Ca2Pd4Ge3Sb (P-4m2) by DFT-r2SCAN => 400–700 nm absorption cross section per volume of a sphere in water in the small-particle limit 34 μm²/μm³, 700–1350 nm absorption cross section per volume of a sphere in water in the small-particle limit 4.1 μm²/μm³
C14H14N4O7 (P2_1, no. 4) by r2SCAN+rVV10 => occupation n_2p per N atom 2.7, N 2p-band center vs. VBM (occupied states) -6.59 eV
K2PaUSe4 (P2/m, no. 10) by DFT-HSE06 => theoretical band gap Eg 0.00 eV
CaPt3In2 (P6/mmm, no. 191) by DFT-r2SCAN => Im ε_inter at ħω = 3 eV 5.3, Im ε_inter at ħω = 5 eV 6.7